First-principles data

According to PBEsol, a neutral Ru-on-Cu antisite defect in RuCuAl4 [No. 97] (24-atom host supercell, chemical potentials taken from the elemental phases) has an energy of formation of -0.15 eV.
At the PBEsol level, the neutral N vacancy (site 1 of 3) in Ga4Al2N3P3 [No. 156] (supercell of 36 atoms) (remark: doubtful: the moment doesn't fit the electron count, so bands are partly filled on this k-mesh) shows a net spin magnetization integrated over the cell of 0.657 μ_B and a highest spin magnetic moment among all atomic sites of 0.049 μ_B.
At the LDA level, a (111) film of Cr (about 7 Å thick, with Mo for the outermost Cr) shows a work function of 3.91 eV.
According to r2SCAN+rVV10, a Cl dopant on a S site (site 3 of 3) in ordered MoS0.75Te1.25 [No. 8] (1 out of 6) has an energy of substitution of 0.85 eV.